| formula | symmetry | functional | result |
|---|---|---|---|
| orthorhombic La₂NiSi | Amm2, no. 38 | r2SCAN meta-GGA | ρ_calc 6.26 g/cc; decomposition energy (negative if stable) 33 meV per atom; cohesive energy of the solid 4.87 eV per atom; electronic density of states at the Fermi level N(E_F) 0.66 per eV per atom |
| orthorhombic Ba₂Pd₃ | Cmce, no. 64 | r2SCAN meta-GGA | computed VBM–CBM gap 0.00 eV |